formula; space group; system; method; result
RbAlSe₂O₈; #164; at 8 GPa; DFT-HSE06; computed minimum direct band gap 5.437 eV
Pt₅Cu₇; #8; -; DFT-PBEsol; "density ρ 15.12 g/cm3; mean NN distance 2.557 Å; unit-cell parameter a 11.22 Å; lattice parameter b 3.742 Å; c lattice constant 8.330 Å; conventional unit cell angle β 116.8 deg"